{"formula": "MoSi2", "case": "step along [1-11] on the (110) surface, C11b structure, unreconstructed, one layer high, from the vicinal (4 3 -1) surface with terraces 13.7 Å wide, third lowest-energy edge termination in PBEsol at midway chemical potentials, whose least coordinated atom is Mo with 5 neighbours, with 1 fewer Si atom per period than the crystal and its terraces would have", "xc": "RPBE on rescaled PBEsol geometries", "remark": "the same calculation in r2SCAN+rVV10 missed its lab check", "step-edge formation energy per repeat (Δμ at the centre of the window between the elemental limits) [meV]": 1314, "step energy per unit length at chemical potentials midway between the pure-element limits [meV/Å]": 288.0, "formation energy per step period at the chemical potential of elemental molybdenum [meV]": 964, "formation energy per step period at the chemical potential of elemental silicon [meV]": 1663}
{"formula": "hexagonal ruthenium metal", "sg": "P63/mmc", "case": "[-12-10]-oriented step edge, as found on vicinal surfaces inclined toward (0001), on the (10-11) face, single-height step modelled by the stepped (30-34) surface without reconstruction, terraces 15.6 Å across ending in two closely spaced planes, edge termination ranked second in stability by PBEsol, whose most undercoordinated atom is 7-coordinate Ru", "xc": "r²SCAN+rVV10 on rescaled PBEsol geometries", "remark": "this method missed its lab check; run without spin, though a magnetic state lies lower; depends on the convention for the terraces' area, here their perpendicular projection", "step formation energy E_step per unit cell along the step [meV]": 471, "step formation energy β per unit length [meV/Å]": 174.3}
{"formula": "Ta", "sg": "Im-3m", "case": "step along [1-10] on the (110) surface, unreconstructed, one layer high, from the vicinal (5 5 -2) surface with terraces 8.2 Å wide", "xc": "DFT-PBEsol", "remark": "the same calculation in r2SCAN+rVV10 missed its lab check", "step formation energy E_step per unit cell along the step [meV]": 920, "step formation energy β per unit length [meV/Å]": 198.2}
{"formula": "Ir", "sg": "Fm-3m", "case": "B step (close-packed, with a triangular microfacet) on the (111) surface, unreconstructed, one layer high, from the vicinal (221) surface with terraces 7.8 Å wide", "xc": "r²SCAN+rVV10 on rescaled PBEsol geometries", "remark": "this method missed its lab check", "step formation energy E_step per unit cell along the step [meV]": 655, "step formation energy β per unit length [meV/Å]": 240.6}
{"formula": "cubic copper", "sg": "Fm-3m", "case": "close-packed ledge of type A, with a fourfold microfacet, on (111)-oriented surfaces, obtained from the unreconstructed stepped (335) surface with single-layer steps and 8.0 Å terraces", "xc": "LDA on rescaled PBEsol geometries", "remark": "the same calculation in r2SCAN+rVV10 missed its lab check", "step formation energy E_step per unit cell along the step [meV]": 339, "step formation energy β per unit length [meV/Å]": 135.8}
{"formula": "cubic aluminum", "sg": "Fm-3m", "case": "step running along the [011] direction on the (100) facet, obtained from the unreconstructed stepped (3 -1 1) surface with single-layer steps and 4.3 Å terraces", "xc": "RPBE on rescaled PBEsol geometries", "remark": "the same calculation in r2SCAN+rVV10 missed its lab check; not converged with the slab's thickness or the k-mesh", "step formation energy E_step per unit cell along the step [meV]": 93, "step formation energy β per unit length [meV/Å]": 32.5}
{"formula": "Mo", "sg": "Im-3m", "case": "step along [-111] on the (211) surface, unreconstructed, one layer high, from the vicinal (523) surface with terraces 11.1 Å wide", "xc": "LDA on rescaled PBEsol geometries", "remark": "the same calculation in r2SCAN+rVV10 missed its lab check", "step formation energy E_step per unit cell along the step [meV]": 184, "step formation energy β per unit length [meV/Å]": 68.4}
{"formula": "tungsten disilicide", "case": "step running along the [1-11] direction on the (110) facet, C11b structure, unreconstructed, one layer high, from the vicinal (2 1 -1) surface with terraces 5.9 Å wide, third lowest-energy edge termination in PBEsol at midway chemical potentials, whose least coordinated atom is W with 5 neighbours, with 1 fewer Si atom per period than the crystal and its terraces would have", "xc": "LDA on rescaled PBEsol geometries", "remark": "the same calculation in r2SCAN+rVV10 missed its lab check", "step-edge formation energy per repeat (Δμ at the centre of the window between the elemental limits) [meV]": 1976, "step energy per unit length at chemical potentials midway between the pure-element limits [meV/Å]": 438.8, "formation energy per step period at the chemical potential of elemental tungsten [meV]": 1652, "formation energy per step period at the chemical potential of elemental silicon [meV]": 2300}
{"formula": "NiSi2", "case": "A step (close-packed, with a square microfacet) on the (111) surface, fluorite structure, unreconstructed, terrace ending in a whole Si-Ni-Si layer, one layer high, from the vicinal (113) surface with terraces 5.5 Å wide, second lowest-energy edge termination in PBEsol at midway chemical potentials, whose least coordinated atom is Si with 5 neighbours, with 1 more Si atom per period than the crystal and its terraces would have", "xc": "LDA on rescaled PBEsol geometries", "remark": "the same calculation in r2SCAN+rVV10 missed its lab check", "step-edge formation energy per repeat (Δμ at the centre of the window between the elemental limits) [meV]": 1038, "step energy per unit length at chemical potentials midway between the pure-element limits [meV/Å]": 273.8, "formation energy per step period at the chemical potential of elemental nickel [meV]": 1384, "formation energy per step period at the chemical potential of elemental silicon [meV]": 693}
{"formula": "hexagonal cobalt", "sg": "P63/mmc", "case": "A-B-A-B sequence of close-packed steps on the (0001)-oriented surface, vicinal (01-18), 8.5 Å terraces, step height 1 ML, no reconstruction, avg. of 2 alternating steps", "xc": "LDA on rescaled PBEsol geometries", "remark": "the same calculation in r2SCAN+rVV10 missed its lab check", "step formation energy E_step per unit cell along the step [meV]": 501, "step formation energy β per unit length [meV/Å]": 206.3}
{"formula": "cubic ruthenium aluminide", "sg": "Pm-3m", "case": "step (edge ∥ [011]) on the (100) surface (Al termination), from the stepped (5 -1 1) surface with 10.5 Å wide terraces, stoichiometric unreconstructed steps one layer high, edge termination most favoured by PBEsol at the middle of the chemical potential range, with 6-coordinate Al as its most undercoordinated atom", "xc": "DFT-PBEsol", "remark": "the same calculation in r2SCAN+rVV10 missed its lab check", "step formation energy E_step per unit cell along the step [meV]": 1313, "step formation energy β per unit length [meV/Å]": 311.7}
{"formula": "cubic metallic rhodium", "sg": "Fm-3m", "case": "open ledge with line direction [11-2] on the (111)-oriented surface, obtained from the unreconstructed stepped (465) surface with single-layer steps and 13.3 Å terraces", "xc": "r²SCAN+rVV10 on rescaled PBEsol geometries", "remark": "this method missed its lab check; run without spin, though a magnetic state lies lower", "step formation energy E_step per unit cell along the step [meV]": 1062, "step formation energy β per unit length [meV/Å]": 228.4}